DFT results

Sc6C2ON2 (space group C2/m) | r²SCAN | shear elastic modulus: 122 GPa | modulus of elasticity: 290 GPa | Poisson's ratio (μ): 0.19 | density: 3.89 g cm⁻³ | K: 154 GPa | universal anisotropy factor A<sub>U</sub>: 0.06
Pd<sub>5</sub>ZrP (space group P4/mmm, no. 123) | r²SCAN | shear elastic modulus: 55.1 GPa | modulus of elasticity: 150 GPa | Poisson's ratio (μ): 0.36 | density: 9.91 g cm⁻³ | K: 180 GPa | universal anisotropy factor A<sub>U</sub>: 0.64
Ga<sub>4</sub>Pd<sub>3</sub>RhSr<sub>2</sub> (space group P-4m2, no. 115) | r²SCAN | shear elastic modulus: 29.1 GPa | modulus of elasticity: 79.0 GPa | Poisson's ratio (μ): 0.36 | density: 7.43 g cm⁻³ | K: 91.9 GPa | universal anisotropy factor A<sub>U</sub>: 0.38
AgSiTeO<sub>6</sub> (space group C2/c, no. 15) | r²SCAN | shear elastic modulus: 55.0 GPa | modulus of elasticity: 144 GPa | Poisson's ratio (μ): 0.31 | density: 5.84 g cm⁻³ | K: 112 GPa | universal anisotropy factor A<sub>U</sub>: 2.0
CoZrSc (space group Cm, no. 8) | r²SCAN | shear elastic modulus: 41.1 GPa | modulus of elasticity: 107 GPa | Poisson's ratio (μ): 0.30 | density: 5.70 g cm⁻³ | K: 86.9 GPa | universal anisotropy factor A<sub>U</sub>: 0.13
La2I5 (space group P21/m) | r2SCAN+rVV10 | shear elastic modulus: 12.2 GPa | modulus of elasticity: 30.4 GPa | Poisson's ratio (μ): 0.24 | density: 5.41 g cm⁻³ | K: 18.0 GPa | universal anisotropy factor A<sub>U</sub>: 0.93
CoZnSr<sub>3</sub>O<sub>6</sub> (space group C2/c, no. 15) | r2SCAN+U | shear elastic modulus: 57.8 GPa | modulus of elasticity: 150 GPa | Poisson's ratio (μ): 0.30 | density: 5.66 g cm⁻³ | K: 126 GPa | universal anisotropy factor A<sub>U</sub>: 0.96
Pd<sub>6</sub>MnNb (space group P4/mmm, no. 123) | r²SCAN | shear elastic modulus: 84.6 GPa | modulus of elasticity: 220 GPa | Poisson's ratio (μ): 0.30 | density: 10.8 g cm⁻³ | K: 187 GPa | universal anisotropy factor A<sub>U</sub>: 0.61
MnAgO<sub>2</sub> (space group C2/m, no. 12) | r2SCAN+U | shear elastic modulus: 36.0 GPa | modulus of elasticity: 98.3 GPa | Poisson's ratio (μ): 0.37 | density: 6.42 g cm⁻³ | K: 109 GPa | universal anisotropy factor A<sub>U</sub>: 7.3
La4NiIn (space group P21/m) | r²SCAN | shear elastic modulus: 10.9 GPa | modulus of elasticity: 29.3 GPa | Poisson's ratio (μ): 0.35 | density: 6.60 g cm⁻³ | K: 31.5 GPa | universal anisotropy factor A<sub>U</sub>: 2.8
AuTi<sub>2</sub>C (space group R-3m, no. 166) | r²SCAN | shear elastic modulus: 78.6 GPa | modulus of elasticity: 204 GPa | Poisson's ratio (μ): 0.30 | density: 9.11 g cm⁻³ | K: 171 GPa | universal anisotropy factor A<sub>U</sub>: 0.99
ZnCu<sub>3</sub>Pt<sub>4</sub> (space group I4/mmm, no. 139) | r²SCAN | shear elastic modulus: 68.7 GPa | modulus of elasticity: 186 GPa | Poisson's ratio (μ): 0.35 | density: 15.8 g cm⁻³ | K: 209 GPa | universal anisotropy factor A<sub>U</sub>: 1.3